Computed values

We ran HISS on InB₄P₄Sb (I-4) and found that its calculated direct band gap is 2.482 eV.